Calculated properties

HSE06 ΔSCF on r2SCAN+rVV10 geometries gives a C atom (bonded to 3 H and N; one of 8 alike) of intact adsorbed Ti(NMe2)4 on bare GaN(10-10) (coverage 1.01 per nm²) (remark: its lab check passed, but had no case like this; partly dissociated, with a bond stretched by over 18%) a C 1s BE (vs. E_vac of the adsorbate-free surface, one-point calibration to experiment) of 290.64 eV. RPBE ΔSCF on r2SCAN+rVV10 geometries gives a C atom (bonded to 3 H and N; one of 2 alike) of intact adsorbed SiMe3(NMe2) on bare (111)-oriented platinum surface (adsorption density 0.94 nm⁻²) (remark: its lab check passed, but had no case like this) a C 1s BE (vs. EF, one-point calibration to experiment) of 284.97 eV. RPBE ΔSCF on r2SCAN+rVV10 geometries predicts that a C atom (in CO; bonded to O, and to 3 Cu of the surface; one of 2 alike) of the adsorbed product of the step Co(C5H5)(CO)* → Co(C5H5)* + CO* (earlier: CoCp(CO)2 dissociates at its bond to CO) on bare (111)-oriented copper surface (adsorption density 1.14 nm⁻²) (remark: its lab check passed, but had no case like this; may be in another magnetic state; the product may have lower forms) has a C 1s BE (vs. EF, one-point calibration to experiment) of 285.53 eV. PBEsol ΔSCF on r2SCAN+rVV10 geometries gives a C atom (in C2H5Ga; bonded to 2 H, C and Ga) of reacted GaEt3 (split into C2H5Ga (on Ta), C2H5 (on Ta), C2H4 (on Ta) and H (on Ta)) on bare (110)-oriented tantalum surface (adsorption density 0.81 nm⁻²) (remark: its lab check passed, but had no case like this; other products may be lower; a charge-transfer final state, so the main line may lie higher) a C 1s BE (vs. EF, one-point calibration to experiment) of 283.98 eV. r2SCAN ΔSCF on r2SCAN+rVV10 geometries predicts that a C atom (in C4F4; bonded to F and 2 C; C-F 1.35 Å, C-C 1.35 to 1.45 Å) of reacted hexafluorobutadiene (split into 2 × F (on Al) and C4F4 (on Al)) on bare Al(111) (coverage 0.91 per nm²) (remark: its lab check passed, but had no case like this; other products may be lower) has a C 1s BE (vs. EF, one-point calibration to experiment) of 286.22 eV. r2SCAN ΔSCF on r2SCAN+rVV10 geometries gives a surface C atom (bonded to 3 H, and to C of the adsorbate; 1.6 Å below the adsorbate-free surface's top heavy atom) beside reacted 3-hexyne (turned into C7H13 (with CH3 from the slab, on Si)) on amorphous SiO2 with 2.1 OSiMe3 and 2.1 OH per nm² (coverage 0.69 per nm²) (remark: its lab check passed, but had no case like this; one small patch, and a learned potential made the glass; the surface is metastable, as it has a lower form; other products may be lower) a C 1s BE (vs. E_vac of the adsorbate-free surface, one-point calibration to experiment) of 289.34 eV. r2SCAN ΔSCF on r2SCAN+rVV10 geometries predicts that a C atom (in C4H10AlO; bonded to H, O and 2 C) of the adsorbed product of the step AlMe2(OiPr) → AlMe(OiPr)* + Me* on bare (111)-oriented iridium surface (adsorption density 0.98 nm⁻²) (remark: its lab check passed, but had no case like this; the product may have lower forms) has a C 1s BE (vs. EF, one-point calibration to experiment) of 285.67 eV. r2SCAN ΔSCF on r2SCAN+rVV10 geometries gives a C atom (in a molecule with no bond to the surface; bonded to H, 2 C and Ru; one of 4 alike) of intact adsorbed tricarbonyl(1,3-cyclohexadiene)ruthenium on hydroxylated α-Al2O3(0001), with 15.3 bridging OH per nm² (coverage 0.73 per nm²) (remark: its lab check passed, but had no case like this) a C 1s BE (vs. E_vac of the adsorbate-free surface, one-point calibration to experiment) of 289.25 eV. r2SCAN ΔSCF on r2SCAN+rVV10 geometries predicts that a C atom (in C4H12NSi; bonded to 2 H, N and C; one of 2 alike) of the adsorbed product of the step Ge-H* + SiH2(NEt2)2 → Ge-SiH2(NEt2)* + HNEt2 on dimerized Ge(100) (2×1) with a monolayer of H, one on each dimer atom (adsorption density 0.78 nm⁻²) (remark: its lab check passed, but had no case like this; the product may have lower forms) has a C 1s BE (vs. E_vac of the adsorbate-free surface, one-point calibration to experiment) of 290.53 eV. r2SCAN ΔSCF on r2SCAN+rVV10 geometries predicts that a C atom (in C4H12NSi; bonded to 3 H and C; one of 2 alike) of the adsorbed product of the step O-H* + SiH2(NEt2)2 → O-SiH2(NEt2)* + HNEt2 on hydroxylated wurtzite ZnO(10-10) with 3.0 on-top OH, 3.0 μ-OH and 3.0 H2O per square nanometre (adsorption density 0.75 nm⁻²) (remark: its lab check passed, but had no case like this; the product may have lower forms) has a C 1s BE (vs. E_vac of the adsorbate-free surface, one-point calibration to experiment) of 289.40 eV. r2SCAN ΔSCF on r2SCAN+rVV10 geometries gives a C atom (in C6H19N3OTa; bonded to 3 H and N; one of 6 alike) of the adsorbed product of the step O-Ta(NMe2)4* + H2O → O-Ta(NMe2)3(OH)* + HNMe2 (earlier: Ta(NMe2)5 binds at O-H and loses NMe2 as HNMe2) on amorphous InGaZnO4 with 6.9 OH per nm² (coverage 0.86 per nm²) (remark: its lab check passed, but had no case like this; one small patch, and a learned potential made the glass; the surface is metastable, as it has a lower form; the product may have lower forms) a C 1s BE (vs. E_vac of the adsorbate-free surface, one-point calibration to experiment) of 290.18 eV. RPBE ΔSCF on r2SCAN+rVV10 geometries predicts that a C atom (bonded to 3 H and N; one of 2 alike) of intact adsorbed SiH3(NMe2) on bare NiSi(010), in the setting Pnma, whose b is the shortest axis (coverage 0.89 per nm²) (remark: its lab check passed, but had no case like this; the thin slab distorts; the surface is metastable, as it has a lower form) has a C 1s BE (vs. EF, one-point calibration to experiment) of 285.97 eV.